Simulation summary

At the TASK on r2SCAN geometries level, ZnO in the P63mc structure containing 5.9×10²⁰ zirconium impurities per cubic centimeter on 1.39% of the zinc lattice positions (periodic charge-neutral doping, pristine r2SCAN lattice constants, SOC not included) (remark: not checked against measurements) shows a band velocity relative to the undoped band's (corrected for the array's band folding, at the Fermi surface) of 0.99, a spectral weight kept by the unfolded band (at the Fermi surface) of 98 %, a share of the band on Zr (at the Fermi surface) of 0.5 % and a share of the band on the replaced atom before doping (at the Fermi surface) of 0.6 %.

According to LAK on r2SCAN geometries, H-doped SnO2 (P42/mnm, 1.04% of O sites substituted, 5.7×10²⁰ cm⁻³) (periodic charge-neutral doping, pristine r2SCAN lattice constants, SOC not included) (remark: not checked against measurements) has a band velocity relative to the undoped band's (corrected for the array's band folding, at the Fermi surface) of 0.89, a spectral weight kept by the unfolded band (at the Fermi surface) of 92 %, a share of the band on H (at the Fermi surface) of 0.4 % and a share of the band on the replaced atom before doping (at the Fermi surface) of 0.4 %.

At the LAK on r2SCAN geometries level, InAs (F-43m) with Se replacing 3.12% of the As atoms (5.6×10²⁰ cm⁻³) (neutral dopants in a periodic supercell, lattice constants fixed at the undoped r2SCAN+rVV10 values, without SOC) (remark: not checked against measurements) shows a band velocity relative to the undoped band's (corrected for the array's band folding, at the Fermi surface) of 0.99, a spectral weight kept by the unfolded band (at the Fermi surface) of 94 %, a share of the band on Se (at the Fermi surface) of 1.9 % and a share of the band on the replaced atom before doping (at the Fermi surface) of 1.2 %.

According to r²SCAN, heavily boron-doped 3C-SiC (F-43m) with 0.926% silicon-site substitution (4.5×10²⁰ cm⁻³) (periodic charge-neutral doping, pristine r2SCAN lattice constants, SOC not included) (remark: not checked against measurements) has a band velocity relative to the undoped band's (corrected for the array's band folding, at the Fermi surface) of 0.97, a spectral weight kept by the unfolded band (at the Fermi surface) of 86 %, a share of the band on B (at the Fermi surface) of 1.2 % and a share of the band on the replaced atom before doping (at the Fermi surface) of 0.3 %.

According to TASK on r2SCAN geometries, 4H-SiC (P63mc) with Sn on 2.08% of the Si sites (1.0×10²¹ cm⁻³) (periodic array of neutral dopants, site beside 4 C (hexagonal), at the undoped r2SCAN lattice, site symmetry 3m, no spin-orbit coupling) (remark: not checked against measurements; another form is close in energy, and other methods may prefer it) has a band velocity relative to the undoped band's (corrected for the array's band folding, conduction band, at the level that one electron per dopant would reach) of 0.98, a spectral weight kept by the unfolded band (conduction band, at the level that one electron per dopant would reach) of 97 %, a share of the band on Sn (conduction band, at the level that one electron per dopant would reach) of 1.5 % and a share of the band on the replaced atom before doping (conduction band, at the level that one electron per dopant would reach) of 1.5 %.

According to r²SCAN, InGaZnO4 (R3m) doped with aluminum to 4.9×10²⁰ atoms/cm³ (4% of the zinc sites) (Ga and Zn ordered into separate layers, periodic impurities in the neutral charge state, lattice vectors from r2SCAN before doping, SOC off) (remark: not checked against measurements) has a band velocity relative to the undoped band's (corrected for the array's band folding, at the Fermi surface) of 1, a spectral weight kept by the unfolded band (at the Fermi surface) of 99 %, a share of the band on Al (at the Fermi surface) of 0.2 % and a share of the band on the replaced atom before doping (at the Fermi surface) of 0.3 %.

According to r²SCAN, 3C-SiC (F-43m) with N on 1.56% of the C sites (7.6×10²⁰ cm⁻³) (periodic array of neutral dopants, at the undoped r2SCAN lattice, no spin-orbit coupling) (remark: not checked against measurements) has a band velocity relative to the undoped band's (corrected for the array's band folding, at the Fermi surface) of 1, a spectral weight kept by the unfolded band (at the Fermi surface) of 97 %, a share of the band on N (at the Fermi surface) of 1.3 % and a share of the band on the replaced atom before doping (at the Fermi surface) of 0.4 %.

According to LAK on r2SCAN geometries, Te-substituted GaAs (F-43m, As-site dopant fraction 6.25%, dopant concentration 1.4×10²¹ cm⁻³) (periodic charge-neutral doping, pristine r2SCAN lattice constants, SOC not included) (remark: not checked against measurements) has a band velocity relative to the undoped band's (corrected for the array's band folding, at the Fermi surface) of 0.99, a spectral weight kept by the unfolded band (at the Fermi surface) of 98 %, a share of the band on Te (at the Fermi surface) of 4.2 % and a share of the band on the replaced atom before doping (at the Fermi surface) of 2.4 %.